We ran PBE+D3(BJ) on Si substituting for Al (next to 3 As and 1 Sb) in GaAl4As3Sb2 [Cm] (1 in 12) (remark: doubtful: it includes the strain energy of another functional's geometry) and found that its substitution energy is 1.66 eV.

When hafnium at the molybdenum position (HfMo) in hexagonal MoCrC₂ [P6₃/mmc] (1/8 substitution) is calculated with PBE (remark: doubtful: it includes the strain energy of another functional's geometry), the substitution energy is 0.24 eV.

When lanthanum at the strontium position (LaSr) in monoclinic Sr₂HfRuO₆ [C2/m] (1/8 substitution) is calculated with MACE-MPA-0 (machine-learned potential), the substitution energy is -1.49 eV.

We ran r²SCAN on phosphorus at the tellurium position (PTe) in rhombohedral SnGeSTe [R3m] (1/7 substitution) and found that its substitution energy is 0.73 eV.

We ran PET-MAD-S 1.6 (machine-learned potential) on antimony at the silicon position (SbSi) in orthorhombic TiTaSi₂ [Immm] (1/16 substitution) and found that its substitution energy is 0.82 eV.

When selenium at the iodine position (SeI) in tetragonal Rb₂BrI [P4/mmm] (1/8 substitution) is calculated with PW91, the substitution energy is 2.54 eV.

We ran r2SCAN+rVV10 on iron at the tungsten position (FeW) in trigonal WMo₃Se₂Te₆ [P3m1] (1/4 substitution) (remark: doubtful: it includes the strain energy of another functional's geometry) and found that its substitution energy is 1.46 eV.

When antimony at the silicon position (SbSi) (site 2 of 2) in hexagonal SiGe [P6₃mc] (1/16 substitution) is calculated with MACE-MPA-0 (machine-learned potential), the substitution energy is 0.52 eV.

We ran MACE-MPA-0 (machine-learned potential) on O substituting for N (site 2 of 3) in HfZrTiN3 [C2] (1 in 15) and found that its substitution energy is -1.60 eV.

We ran PBEsol on Ga substituting for Al in NiAl2 [I4/mmm] (1 in 18) and found that its substitution energy is 0.16 eV.

When tantalum at the scandium position (TaSc) in B2 ScCu [Pm3̄m] (1/16 substitution) is calculated with PBE, the substitution energy is 1.35 eV.

We ran MACE-MPA-0 (machine-learned potential) on sulfur at the selenium position (SSe) (next to 3 Mo) in hexagonal TaMoSe₄ [P6̄m2] (1/16 substitution) (remark: doubtful: it includes the strain energy of another functional's geometry) and found that its substitution energy is -0.19 eV.

We ran PBEsol on zirconium at the tantalum position (ZrTa) in cubic TaNbCr₄ [F4̄3m] (1/4 substitution) and found that its substitution energy is 0.24 eV.

When nitrogen at the oxygen position (NO) in cubic NbO [Pm3̄m] (1/12 substitution) is calculated with r²SCAN, the substitution energy is 1.90 eV.

When gallium at the zinc position (GaZn) in sphalerite ZnSe (1/16 substitution) is calculated with PBEsol, the substitution energy is 1.35 eV.

We ran PBE+D3(BJ) on germanium at the bismuth position (GeBi) (next to 1 Se and 5 Te) in triclinic BiSbSeTe₂ [P1] (1/6 substitution) and found that its substitution energy is 0.50 eV.

We ran PBE+D3(BJ) on carbon at the arsenic position (CAs) (site 4 of 4) in trigonal Al₃BAs₄ [P3m1] (1/16 substitution) (remark: doubtful: it includes the strain energy of another functional's geometry) and found that its substitution energy is 0.93 eV.

We ran MACE-MPA-0 (machine-learned potential) on arsenic at the sulfur position (AsS) (site 1 of 2) in triclinic Ge₆S₂SeTe₃ [P1] (1/4 substitution) (remark: doubtful) and found that its substitution energy is 0.54 eV.

When Cd substituting for Mg (11-fold site) in Mg3Au [P63/mmc] (under -0.8% of biaxial strain in the (0001) plane, 1 in 24) is calculated with r²SCAN (remark: doubtful: it includes the strain energy of another functional's geometry), the substitution energy is 0.06 eV.

We ran RPBE on zinc at the copper position (ZnCu) (site 1 of 3) in tetragonal Cu₁₀Hg₂Sb₄S₁₃ [I4̄2m] (1/10 substitution) (remark: doubtful: it includes the strain energy of another functional's geometry) and found that its substitution energy is -0.71 eV.

We ran PBEsol on aluminum at the silicon position (AlSi) in rhombohedral ZrSiC₂ [R3m] (1/7 substitution) and found that its substitution energy is 0.82 eV.

When oxygen at the nitrogen position (ON) (site 1 of 2) in beta-Si₃N₄ (1/24 substitution) is calculated with MACE-MPA-0 (machine-learned potential), the substitution energy is -2.11 eV.

When indium at the tin position (InSn) (site 1 of 3) in trigonal Sn₃Ge₅ [P3m1] (1/12 substitution) is calculated with r²SCAN (remark: doubtful: it includes the strain energy of another functional's geometry), the substitution energy is 0.19 eV.

When oxygen at the nitrogen position (ON) (site 2 of 6) in trigonal InGaN₂ [P3m1] (1/18 substitution) is calculated with MACE-MPA-0+D3(BJ) (machine-learned potential), the substitution energy is -2.73 eV.